Calculated properties

crystal	symmetry	system	functional	remark	result	lab value
LiScIr₄O₈	F4̄3m	-	r2SCAN	doubtful: it includes the strain energy of another functional's geometry	ΔHf -1.27 eV/atom	-
BiSb₃Se₂Te₄	-	2D slab, uniaxial strain εxx = +1%, x ∥ shortest lattice vector	PBEsol	-	transverse in-plane strain ε_trans -0.240 %	-
HfZrSn₂Se₈	-	2D slab, uniaxial strain εxx = -2.4%, x ∥ shortest lattice vector	optB88-vdW	-	2D uniaxial stress σ (positive in tension) -0.832 N/m	-
wurtzite indium(III) antimonide	-	+2% (101̄0) biaxial strain	WC	-	computed E_gap 0.00 eV	unstrained InSb (zincblende, F-43m): band gap = 0.18 eV (298 K)
AuHO₂	-	2D slab, uniaxial strain εxx = -0.75%, x ∥ shortest lattice vector	PBE0@PBE	doubtful	CBM depth below vacuum 4.17 eV	-
RhAl₅	Amm2	uniaxially strained by +1.5% along [010]	MACE-MPA-0 (machine-learned potential)	-	average volume per atom 15.1 A^3/atom	-
Hg₆TeS₂Se₃	Cm	-	PET-OMAD-S (machine-learned potential)	-	average volume per atom 27.6 A^3/atom	-
zirconium oxide	Pbcn	-	PBEsol	-	hole effective mass mh* harmonically averaged over directions 2.007 m₀; maximum phonon frequency at Γ (simulation cell) 755.9 1/cm	-
TiLi₂Al	Fm3̄m	-	SevenNet-l3i5 (machine-learned potential)	without LO-TO splitting	maximum zone-center phonon frequency (no LO-TO splitting) 460 1/cm	-
Fe₂CoPt	Amm2	uniaxially strained by -1.5% along [001]	MACE-MPA-0 (machine-learned potential)	-	ΔE vs. the undeformed cell 1.146 meV atom⁻¹; uniaxial stress (tension positive) -1.827 GPa	-
tin(II) selenide	Pm3̄m	-	PBEsol	-	mass per unit volume 7.029 g/cm³; mean NN distance 3.119 Å; cell length a 3.601 Å; minimum Sn–neighbor distance d_min 3.119 Å	SnSe (Pnma): density = 6.18 g/cm³ (theoretical (fully dense) density)
SrAl₂TiO₆	R32	external pressure of 5 GPa	PBEsol	-	average volume per atom 9.7 A^3/atom	-
Hf₃SnO₈	Pmm2	uniaxially strained by -2% along [100]	PBE	-	cell length a 3.500 Å; unit-cell edge length b 7.340 Å; lattice constant c 5.326 Å; mass per unit volume 9.492 g/cm³; mean NN distance 2.042 Å; shortest Hf–neighbor distance in the first coordination shell 2.022 Å	-
MnZn₃	R3̄m	-	PBEsol	not the ground state; doubtful: it includes the strain energy of another functional's geometry	E − E(P63/mmc) 107.8 meV atom⁻¹	-
MnFePd₆	P4/mmm	-	PBEsol	-	ΔHf -0.16 eV/atom	-
Ti5HfCN5	Cm	+1% uniaxial strain along [100]	GFN1-xTB (tight binding)	-	average volume per atom 9.5 A^3/atom	-
Ru₄GeSi₃	R3	-	PBEsol	-	computed E_gap 0.19 eV	-
Sr₂LaTaAs₄	C2/m	-	PBEsol	-	average volume per atom 25.6 A^3/atom	-
Mn₃Sn	P6₃/mmc	FM spin arrangement	PW91	-	magnetization M 1.29 μB/atom	-
KScZr₂O₆	Amm2	-	PBEsol	-	computed E_gap 3.41 eV	-
Li₂CdCrF₇	Ima2	-	PBE+U	-	ΔHf -2.90 eV/atom	-
Ga₆SbBi₅	Cm	-	BLYP	-	average volume per atom 35.7 A^3/atom	-
GeSi₇C₇Sn	P3m1	-	LDA	-	average volume per atom 11.9 A^3/atom	-
Al₂Ge₄O₁₁	P1̄	uniaxial strain ∥ [010]: +1%, transverse dimensions constant	r2SCAN	-	computed E_gap 2.98 eV	-